- bare RuAl(110), ordered monolayer of the amine C12H27N (R-NH2 → RNH2*, R = dodecyl), 3.99 molecules per nm², 1 per cell: BEEF-vdW on rev-vdW-DF2 geometries (remark: this kind of calculation missed its lab check; r2SCAN+rVV10's magnetism here may be an artefact; such changes were mostly too negative) work function change upon coating -2.57 eV
- pristine Al(111), ordered monolayer of the phosphonic acid C2H7O3P (R-PO(OH)2 → RPO3H* + ½ H2, R = ethyl), areal density 4.15 nm⁻², 2-molecule supercell: r²SCAN+rVV10 on rev-vdW-DF2 geometries (remark: this kind of calculation missed its lab check; such changes were mostly too negative; a thicker slab binds a little more weakly) work function change upon coating -1.97 eV